Calculated properties

a shorted capacitor of polar (Pca21) Hf0.5Zr0.5O2 (111) between Ru(0001) electrodes, 6 cation planes thick, ordered alloy, hcp Ru strained to fit the film, abrupt single-domain model, polarization counted from cubic fluorite, with Pt in place of the metal of the electrode's first plane at its top interface
functional: TASK on r2SCAN+rVV10 geometries
remark: not checked against measurements; such voltages were far off in lab checks, mostly with the wrong sign
built-in voltage (top electron barrier minus bottom, at zero displacement field): 0.33 V